Calculated properties

formula	space group	theory	result
K3AgAu2Cl9	P-3m1	r2SCAN+rVV10	Ag-4d N(E_F) per eV per Ag atom 0.21; Au-5d N(E_F) per eV per Au atom 0.34; Cl-3p N(E_F) per eV per Cl atom 0.14
Ag2Zn3Al4	P3m1	r²SCAN	Ag-4d N(E_F) per eV per Ag atom 0.045; Zn-3d N(E_F) per eV per Zn atom 0.009; Al-3p N(E_F) per eV per Al atom 0.26
rock-salt YAs	Fm-3m	r²SCAN	Y-4d N(E_F) per eV per Y atom 0.080; As-4s N(E_F) per eV per As atom 0.00; As-4p N(E_F) per eV per As atom 0.068
AlMgPd4Sc2	R-3m, no. 166	r²SCAN	Sc-3d N(E_F) per eV per Sc atom 0.76; Pd-4d N(E_F) per eV per Pd atom 0.21; Al-3p N(E_F) per eV per Al atom 0.67
Ni4Pt3Rh2	C2/m, no. 12	r²SCAN	Ni-3d N(E_F) per eV per Ni atom 1.05; Rh-4d N(E_F) per eV per Rh atom 0.99; Pt-5d N(E_F) per eV per Pt atom 0.57
PdY6Zn5	Immm, no. 71	r²SCAN	Y-4d N(E_F) per eV per Y atom 0.97; Pd-4d N(E_F) per eV per Pd atom 0.13; Zn-3d N(E_F) per eV per Zn atom 0.015
CaMg6Zn6	P6/mmm	r²SCAN	Ca-3d N(E_F) per eV per Ca atom 0.61; Zn-3d N(E_F) per eV per Zn atom 0.005
CGd2Ge2Sc2	I4/mmm, no. 139	r²SCAN	Gd-5d N(E_F) per eV per Gd atom 0.13; Gd-4f N(E_F) per eV per Gd atom 0.007; Sc-3d N(E_F) per eV per Sc atom 0.061; Ge-4s N(E_F) per eV per Ge atom 0.001; Ge-4p N(E_F) per eV per Ge atom 0.022; C-2p N(E_F) per eV per C atom 0.017
GeOSY3	P21/m, no. 11	r²SCAN	Y-4d N(E_F) per eV per Y atom 0.41; Ge-4s N(E_F) per eV per Ge atom 0.003; Ge-4p N(E_F) per eV per Ge atom 0.16; O-2p N(E_F) per eV per O atom 0.041; S-3p N(E_F) per eV per S atom 0.046
Au4La3Y	P4/mmm, no. 123	r²SCAN	La-5d N(E_F) per eV per La atom 1.01; La-4f N(E_F) per eV per La atom 0.13; Y-4d N(E_F) per eV per Y atom 0.74; Au-5d N(E_F) per eV per Au atom 0.090
Cu4SeTe5	Pmmn, no. 59	r²SCAN	Cu-3d N(E_F) per eV per Cu atom 0.33; Te-5s N(E_F) per eV per Te atom 0.018; Te-5p N(E_F) per eV per Te atom 0.71; Se-4p N(E_F) per eV per Se atom 0.62
CuScSn	P63mc, no. 186	r²SCAN	Sc-3d N(E_F) per eV per Sc atom 0.29; Cu-3d N(E_F) per eV per Cu atom 0.038; Sn-5s N(E_F) per eV per Sn atom 0.003; Sn-5p N(E_F) per eV per Sn atom 0.066
Ge6NbTi2	C222, no. 21	r²SCAN	Ti-3d N(E_F) per eV per Ti atom 0.72; Nb-4d N(E_F) per eV per Nb atom 0.53; Ge-4s N(E_F) per eV per Ge atom 0.018; Ge-4p N(E_F) per eV per Ge atom 0.12
C2CrSc2	C2/m, no. 12	r²SCAN	Sc-3d N(E_F) per eV per Sc atom 0.48; Cr-3d N(E_F) per eV per Cr atom 0.62; C-2p N(E_F) per eV per C atom 0.095
CoFe2	Cmmm, no. 65	r²SCAN	Fe-3d N(E_F) per eV per Fe atom 0.28; Co-3d N(E_F) per eV per Co atom 0.27
AsBa5Ga2	I4/mcm, no. 140	r²SCAN	Ba-5d N(E_F) per eV per Ba atom 0.43; Ga-4s N(E_F) per eV per Ga atom 0.017; Ga-4p N(E_F) per eV per Ga atom 0.51; As-4s N(E_F) per eV per As atom 0.004; As-4p N(E_F) per eV per As atom 0.054
Pd8SZn2	Immm, no. 71	r²SCAN	Pd-4d N(E_F) per eV per Pd atom 0.32; Zn-3d N(E_F) per eV per Zn atom 0.007; S-3p N(E_F) per eV per S atom 0.54
LaPdScTe3	P21/m	r2SCAN+rVV10	La-5d N(E_F) per eV per La atom 0.066; La-4f N(E_F) per eV per La atom 0.013; Pd-4d N(E_F) per eV per Pd atom 0.062; Sc-3d N(E_F) per eV per Sc atom 0.080; Te-5s N(E_F) per eV per Te atom 0.001; Te-5p N(E_F) per eV per Te atom 0.030
SnTe5	C2/m, no. 12	r2SCAN+rVV10	Sn-5s N(E_F) per eV per Sn atom 0.10; Sn-5p N(E_F) per eV per Sn atom 0.012; Te-5s N(E_F) per eV per Te atom 0.017; Te-5p N(E_F) per eV per Te atom 0.20
GeHPt2Pu	Cmcm, no. 63	r²SCAN	Pu-6d N(E_F) per eV per Pu atom 0.28; Pu-5f N(E_F) per eV per Pu atom 1.02; Pt-5d N(E_F) per eV per Pt atom 0.17; Ge-4s N(E_F) per eV per Ge atom 0.038; Ge-4p N(E_F) per eV per Ge atom 0.27; H-1s N(E_F) per eV per H atom 0.027
EuGa4Na	P-6m2, no. 187	r²SCAN	Eu-5d N(E_F) per eV per Eu atom 0.48; Eu-4f N(E_F) per eV per Eu atom 1.24; Ga-4s N(E_F) per eV per Ga atom 0.018; Ga-4p N(E_F) per eV per Ga atom 0.35
AuBa2Pt3Zn4	P-4m2, no. 115	r²SCAN	Ba-5d N(E_F) per eV per Ba atom 0.41; Pt-5d N(E_F) per eV per Pt atom 0.19; Au-5d N(E_F) per eV per Au atom 0.053; Zn-3d N(E_F) per eV per Zn atom 0.006
Ir3Sc2Y	P4/mmm, no. 123	r²SCAN	Y-4d N(E_F) per eV per Y atom 0.19; Sc-3d N(E_F) per eV per Sc atom 0.12; Ir-5d N(E_F) per eV per Ir atom 0.30
Ga6Pt4Y	P-6m2, no. 187	r²SCAN	Y-4d N(E_F) per eV per Y atom 0.49; Pt-5d N(E_F) per eV per Pt atom 0.22; Ga-4s N(E_F) per eV per Ga atom 0.066; Ga-4p N(E_F) per eV per Ga atom 0.31